We ran scalar-relativistic PBE0 on an isolated pair of neutral H and Ga atoms (lowest electronic state found, classical scattering by the repulsive part of the potential, by centre-of-mass energy) (remark: not checked against measurements) and found that its diffusion cross-section Q⁽¹⁾ at E = 100 eV is 0.807 Å², its diffusion cross-section Q⁽¹⁾ at E = 300 eV is 0.359 Å², its diffusion cross-section Q⁽¹⁾ at E = 1000 eV is 0.130 Å² and its diffusion cross-section Q⁽¹⁾ at E = 3000 eV is 0.0403 Å². When the complex formed by a C-for-Si substitution and a C-for-Si substitution in β-trisilicon tetranitride (charge -2, Cs symmetry, atom: the other of the defect's two C, with 3 N and 1 C as neighbours) is calculated with r²SCAN (remark: further local modes may be missing), the highest local vibrational mode (LVM) frequency with only this atom allowed to move is 991 cm⁻¹, the Einstein wavenumber along the intermediate principal axis (all other atoms fixed) is 863 cm⁻¹ and the single-atom vibrational frequency in the softest direction with all other atoms frozen is 786 cm⁻¹. We ran r2SCAN on r2SCAN+rVV10 geometries on a surface N atom (bonded to H and 2 Hf, and to Hf of the adsorbate; 0.1 Å below the adsorbate-free surface's top heavy atom) beside the adsorbed product of the step N-H* + Hf(NMe2)4 → N-Hf(NMe2)3* + HNMe2 on aminated monoclinic HfO₂(001) with 3.8 × 10¹⁴ cm⁻² bridging NH₂ and 3.8 × 10¹⁴ cm⁻² bridging OH (θ = 0.95 nm⁻²) (remark: the surface is metastable, as it has a lower form; the product may have lower forms) and found that its atoms-in-molecules (AIM) charge on N in the ground state is -1.55 e and its q_Bader(N) with the core hole (hole charge included) is -1.34 e. We ran B2GP-PLYP-D3(BJ)//ωB97X-D3(BJ) on Cl atom loss from gaseous GeF₂Cl₂ to form GeF₂Cl (remark: not checked against measurements) and found that its bond dissociation energy at 0 K is 3.90 eV. When the Σ43 (335)[1-10] symmetric tilt grain boundary in CsCl-type RhAl is calculated with LAK + Landauer transport (remark: the same calculation in r2SCAN missed its lab check on pure metals' clean boundaries), the resistance-area product is 2.84 fΩ m², the average electron reflection coefficient is 53.7 % and the Landauer–Büttiker conductance per unit area is 0.1893 ×10¹⁵ S/m². We ran r²SCAN on magnesium aluminium oxide [Fd3̄m] (spinel structure) and found that its Bader charge of Mg (on the site beside 4 O) is 1.66 e, its Bader charge of O (on the site beside 3 Al and 1 Mg) is -1.67 e and its Bader charge of Al (on the site beside 6 O) is 2.51 e. We ran LDA on parallel-stacked bilayer InSe switched from AbbA BccB to AbbA CaaC by interlayer sliding (anion sites in capitals, lowest plane first, at a biaxial strain of -2%) (remark: not checked against measurements) and found that its single-layer 2D elastic constant C11 is 65.4 N/m and its single-layer 2D elastic constant C12 is 21.0 N/m. When the 96 O atoms in amorphous In-Ga-Zn-O (In:Ga:Zn = 1:3:2) (pristine, quenched model 2) is calculated with r²SCAN (remark: not checked against measurements; a learned potential made the glass), the atom-to-atom spread (1σ) of the initial-state O 1s shift is 0.38 eV, the minimum initial-state O 1s binding energy shift relative to the mean is -0.84 eV and the maximum initial-state O 1s CLS (site BE minus the atoms' mean BE) is 1.16 eV.